When PtAl2 (platinum dialuminide) (Fm-3m) (fluorite lattice, pulled along [110], free to deform laterally and in shear) is calculated with DFT (r2SCAN) (remark: past the first instability in r2SCAN), the shortest Pt-Al distance (among the unstrained crystal's neighbours, at the highest stress) is 2.5 Å, the longest Pt-Al distance (among the unstrained crystal's neighbours, at the highest stress) is 2.87 Å, the shortest Al-Al distance (among the unstrained crystal's neighbours, at the highest stress) is 2.68 Å and the longest Al-Al distance (among the unstrained crystal's neighbours, at the highest stress) is 3.21 Å.